First-principles data

Crystal	Symmetry	System	Functional	Remark	Result
tetragonal niobium lead telluride (Nb2Pb2Te)	P4/nmm, #129	-	r²SCAN+rVV10	-	magnetization M 0.0 μB/atom
siliceous ferrierite (SiO2)	Immm	-	DD-RSH-CAM	-	calculated DD-RSH-CAM minimum direct gap minus fundamental gap 0.00 eV
ScNbN2	R-3m	-	PBEsol	-	shear modulus G 167 GPa; elastic modulus 417 GPa
stibnite-type BiSbSe3	-	-	r²SCAN+rVV10	-	formation enthalpy -0.4 eV atom⁻¹
tetragonal NaBaTa2O5N	P4mm, #99	-	r²SCAN	-	volumetric mass density 7.78 g/cm^3; E_hull (compound itself excluded from the hull) 46 meV/atom; crystal binding energy relative to isolated atoms 6.53 eV atom⁻¹
monoclinic magnesium tantalum oxide (MgTa4O11)	C2, #5	(0 1 0) face	r²SCAN	-	E_surf 1.3 J/m2
monoclinic MoSiO4	Cc, #9	-	r²SCAN+U	-	volumetric mass density 4.94 g/cm^3; E_hull (compound itself excluded from the hull) 179 meV/atom
rhombohedral Li2Ca5MgSc4O11	R3m, #160	-	r²SCAN	the magnetic order is undecided	magnetization M 0.0 μB/atom
trigonal magnesium cadmium phosphide (MgCd2P2)	P-3m1, #164	-	HSE06	-	assured n-type complexity factor calculated with the HSE06 hybrid functional 6.5; assured electron density-of-states effective mass (HSE06) 0.77 m_e; smallest HSE06 direct gap between the first and second conduction bands near the band edge (up to 5 eV) 0.90 eV; average effective mass of the heavier carrier (HSE06) 0.51 m_e
triclinic Tl3MoNF5	P1, #1	-	r²SCAN+U	-	compression modulus 31 GPa
monoclinic PdSiSe3	C2/m, #12	-	phonons at Γ and the response to a field (r²SCAN+rVV10)	-	static dielectric constant used in AMSET 8.9; effective phonon energy for polar optical scattering 41 meV
hexagonal GaSi4As	P63mc, #186	-	r²SCAN+rVV10	-	compression modulus 89 GPa